{"formula": "Be diffusion within the Σ5 symmetric tilt grain boundary with (310) boundary plane and [001] tilt axis in fcc Rh", "xc": "DFT (r2SCAN)", "remark": "this method missed its lab check", "ΔE_sub of Be relative to the most stable Be state there [eV]": 0.48, "energy of the Be–vacancy pair on the Rh lattice sites above the Be ground-state configuration there [eV]": 1.73, "excess energy of interstitial or interstitialcy Be over the most favorable Be state there [eV]": 0.00}